First-principles data

Formula  Space group  Theory  Result
Y6Rh5Ir  #65  r2SCAN  interband ε2 (0.5 eV) 94; interband ε2 (0.75 eV) 47; interband ε2 (1 eV) 32; interband ε2 (1.25 eV) 21; interband ε2 (1.5 eV) 15; interband ε2 (2 eV) 8.7
tricalcium tellurate (Ca3TeO6)  #148  r2SCAN  electron mass (in the ab plane) 0.55 m_e; electron mass (along c) 0.83 m_e
VNiP  #189  r2SCAN  net magnetic moment 0.00 μB per atom
CsH3P2O6  #2  HSE06  calculated band gap 7.28 eV
ZrTe2I2  #12  r²SCAN+rVV10  energy above hull 13 meV/atom; cohesive energy 3.63 eV/atom; density 5.68 g/cm³; formation energy with spin-orbit coupling -0.843 eV/atom
Ca3Ga2GeSi  #44  r2SCAN  formation energy -0.66 eV per atom
Ta3Mo2B6  Cmmm  r2SCAN  absorption of a small sphere in water (400 to 700 nm) 15 μm²/μm³; absorption of a small sphere in water (700 to 1350 nm) 4.5 μm²/μm³
Co3AsO8  #12  r²SCAN+U  electron density of states mass 2.6 m_e; effective density of conduction states at 300 K 1.1e+20 per cm³; distance to the next conduction band of its spin 0.01 eV; hole mass 3.8 m_e; hole density of states mass 6.8 m_e; effective density of valence states at 300 K 4.4e+20 per cm³
AgAuSn2Te4  P2/m  r²SCAN+rVV10  unscreened plasma energy of free electrons 5.01 eV; least unscreened plasma energy over polarisations 4.93 eV; lowest plasmon 15.09 eV; sunlight absorbed by an opaque piece 41 %; daylight through a 10 nm film 15 %; width of hyperbolic range 0.00 eV
SrVO3Cl  #62  r²SCAN shifted to the HSE06 gap  refractive index at 589 nm (along a) 2.00; refractive index at 589 nm (along b) 2.15; refractive index at 589 nm (along c) 2.07
Zr2ZnGe  #11  r2SCAN  interband ε2 (3 eV) 13; interband ε2 (5 eV) 9.5
PuGa  Immm  r2SCAN  electrons per atom (filled shells, Ga 4p) 1.8; band centre from the Fermi level (filled shells, Ga 4p) -2.09 eV